the reaction NHN* → NH* + N* on Mo(111) was studied in optB88-vdW//rev-vdW-DF2 (remark: the same calculation in rev-vdW-DF2 missed its lab check), where its activation energy from the adsorbed reactant equals 0.08 eV. the reaction BF* → B* + F* on Rh(111) was studied in r²SCAN+rVV10//rev-vdW-DF2 (remark: the same calculation in rev-vdW-DF2 missed its lab check; the slab's lower magnetic state isn't used), where its activation energy from the adsorbed reactant equals 2.55 eV. the reaction Ru(CH2CHCHCH2)(PhEt)* → Ru(CH2CHCHCH)(PhEt)* + H* on Ru(10-15) (PhEt: ethylbenzene) was studied in r²SCAN+rVV10//rev-vdW-DF2 (remark: the same calculation in rev-vdW-DF2 missed its lab check), where its activation energy from the adsorbed reactant equals 0.72 eV and its TS energy vs. gas-phase reactant equals -4.35 eV. Within r²SCAN+rVV10//rev-vdW-DF2, *Ir(CO) → *Ir + *CO on Ir(111) (remark: the same calculation in rev-vdW-DF2 missed its lab check) is found to have an activation energy from the adsorbed reactant of 0.45 eV. Within RPBE//rev-vdW-DF2, CH₂NH* dissociation to CH₂N* + H* over the hexagonal MoSi₂(10-11) surface with Si termination is found to have an activation energy from the adsorbed reactant of 1.38 eV and a TS energy vs. gas-phase reactant of 0.05 eV.